Computed values

1. SiI₂* → SiI* + I* on Si-terminated TaSi₂(101̄2) with 15.7 Si/nm² preadsorbed, periodic surface cell of 1.53 square nanometres: rev-vdW-DF2 (remark: the barrier may be too high, as the path starts above the reactants' lowest state; counts from the reactant's rearranged layer; the top may be too high, as its layer is in a higher form than the reactant's; the layer is metastable) I–Si distance in the transition state, breaking bond 3.15 Å, modulus of the imaginary harmonic frequency of the transition structure on a rigid slab 61 1/cm, net Bader charge on the adsorbate in the activated complex -0.40 e, zero-point energy contribution to the forward activation barrier -0.02 eV